{"formula": "V3Cu", "sg": "Cmmm", "case": "at 10 GPa", "xc": "DFT (LDA)", "frequency of the lowest Γ-point optical mode (negative values denote imaginary frequencies) [cm^-1]": 107.4}
{"formula": "Ti2TaSi2", "sg": "P4/mbm", "xc": "hybrid DFT (HSE06)", "frequency of the lowest Γ-point optical mode (negative values denote imaginary frequencies) [cm^-1]": 91.32}
{"formula": "Cd2Hg3SSe4", "sg": "R3m", "xc": "DFT (r2SCAN)", "frequency of the lowest Γ-point optical mode (negative values denote imaginary frequencies) [cm^-1]": 17.22}
{"formula": "SnSSe", "sg": "Pmn21", "xc": "r²SCAN+D3(BJ)", "frequency of the lowest Γ-point optical mode (negative values denote imaginary frequencies) [cm^-1]": 23.20}
{"formula": "Cd2PbS2Te", "sg": "Imm2", "xc": "DFT-PBEsol", "remark": "doubtful: it relaxed to a cell whose proportions differ from the given one's by over 8%", "frequency of the lowest Γ-point optical mode (negative values denote imaginary frequencies) [cm^-1]": 29.51, "average high-frequency dielectric constant": 9.953, "directionally averaged long-wavelength refractive index": 3.155}
{"formula": "NbO", "sg": "Pm-3m", "case": "+0.5% uniaxial strain along [111]", "xc": "PET-OMat-S (machine-learned potential)", "frequency of the lowest Γ-point optical mode (negative values denote imaginary frequencies) [cm^-1]": 131.4}
{"formula": "ZrSSe", "sg": "P2_1/m", "case": "+1.5% biaxial strain in the (100) plane, other dimensions held", "xc": "r²SCAN+D3(BJ)", "frequency of the lowest Γ-point optical mode (negative values denote imaginary frequencies) [cm^-1]": 64.56}
{"formula": "GdNiAs", "sg": "P6_3/mmc", "case": "on the lattice of LaNiAs", "xc": "SevenNet-0 (machine-learned potential)", "frequency of the lowest Γ-point optical mode (negative values denote imaginary frequencies) [cm^-1]": 52.67}